| compound | symmetry | functional | remark | net magnetization [μB per atom] |
|---|---|---|---|---|
| TlYNbO2 | I4/mmm | r2SCAN meta-GGA | - | 0.00 |
| Sc2Re | Pm | r2SCAN meta-GGA | the magnetic order is undecided | 0.28 |
| SnTaO4 | Pnna | r2SCAN+rVV10 | - | 0.00 |
| HfTaMoSe6 | P-1 | r2SCAN+rVV10 | - | 0.00 |